θ-aluminium oxide, interstitial antimony diffusion, -1 charge state; DFT-r2SCAN; energy barrier for migration along [0 1 0]: 0.31 eV
Bi2O2.625S0.375 in P21/c, configurationally random alloy; DFT-r2SCAN (remark: The cell didn't keep the structure that is given, since its atoms moved up to 1.0 Å from their sites, so its values are those of a distorted form); mixing energy: 41.2 meV atom⁻¹; interaction parameter Ω: 0.628 eV per shared site; volumetric mass density: 8.58 g/cm^3; (V − V_Vegard)/V_Vegard: 2.4 %